Calculated properties

When a tungsten atom occupying a molybdenum lattice site in Al5 Mo1 in R3̄c, no. 167 (substituted fraction x = 1/8) is calculated with r2SCAN+SOC, the density of states within about 0.4 eV of the Fermi level is 0.244 states/eV per atom.

When Ni1 O8 Pt3 in P3̄m1, no. 164 is calculated with HSE06, the computed band gap is 2.02 eV.

We ran LDA on the (110) surface of Mn2RuSn in F-43m (8.6 Å film) (remark: doubtful: it includes the strain energy of another functional's geometry) and found that its surface energy is 2.29 J/m2.

When Pt8 V1 in I4/mmm, no. 139 is calculated with LDA, the density of states within about 0.4 eV of the Fermi level is 1.012 states/eV per atom.